First-principles data

compound; space group; system; method; remark; result
ZrO2; Pca21; Ag on Zr's site, with the pure elements as reservoirs; rev-vdW-DF2 with HSE06 band edges; not checked against measurements; "formation energy for EF in the middle of the band gap 10.09 eV; defect charge state q (EF at midgap) -2 e"
4H-SiC; -; Re_Si, on the 2b site with 4 C neighbours at a mean 1.89 Å, with the pure elements as reservoirs; rev-vdW-DF2 with HSE06 band edges; not checked against measurements; "formation energy for EF in the middle of the band gap 4.74 eV; defect charge state q (EF at midgap) 1 e"
GeSi3; P-4m2; Y on Si's site, an ordered alloy, on the 2g site with 2 Si + 2 Ge neighbours at a mean 2.38 Å, with the pure elements as reservoirs; rev-vdW-DF2 with HSE06 band edges; "not converged with the cell's size; not checked against measurements"; "formation energy for EF in the middle of the band gap 1.87 eV; defect charge state q (EF at midgap) -1 e"
molybdenite (MoS2); P6_3/mmc; W_i, with the pure elements as reservoirs; HSE06 hybrid DFT; "a lower state may be missing; a hybrid suits this metal reservoir poorly; not checked against measurements"; "formation energy for EF in the middle of the band gap 5.19 eV; defect charge state q (EF at midgap) 2 e; formation energy in the +3 charge state with the Fermi level at the valence band maximum 3.36 eV; formation energy in the +2 charge state with the Fermi level at the valence band maximum 3.74 eV; formation energy in the +1 charge state with the Fermi level at the valence band maximum 4.53 eV; formation energy in the 0 charge state with the Fermi level at the valence band maximum 5.52 eV"
α-AlF3; -; Fe_Al, with the pure elements as reservoirs; rev-vdW-DF2 with HSE06 band edges; not checked against measurements; "formation energy for EF in the middle of the band gap 5.84 eV; defect charge state q (EF at midgap) 0.00 e"
tetragonal HfO2; -; Mo_i, with the pure elements as reservoirs; rev-vdW-DF2 with HSE06 band edges; "a lower state may be missing; not checked against measurements"; "formation energy for EF in the middle of the band gap 3.28 eV; defect charge state q (EF at midgap) 2 e"